Calculated properties

Calculations on intermetallic Y3Rh2Ag (No. 123) ((001) plane strained biaxially by +0.75%) with HSE06 (remark: without LO-TO splitting) yield a top zone-centre optical mode of 195 cm-1. With r2SCAN+rVV10, we obtain for Hf2CrMn3 (R-3m) (+0.75% uniaxial strain along [1-100]) (remark: doubtful) a net magnetic moment μ of 0.59 Bohr magnetons per atom. Calculations on AgCuCdSiSe4 (I-4) (+3.6% uniaxial strain along [110]) with PBEsol (remark: doubtful: the gap is so narrow that the bands may be crossed or inverted) yield a theoretical smallest direct gap of 0.117 eV. Calculations on ScGe (scandium germanide) (No. 63) ((001) plane strained biaxially by +0.8%) with PET-MAD-S 1.6 (machine-learned potential) yield a volume per atom of 19.3 Å^3/atom.